1. SrTl2AsP in P1: PBEsol alloy formation enthalpy from the R-3m parent compounds SrTl2As2 and SrTl2P2 2.513 meV atom⁻¹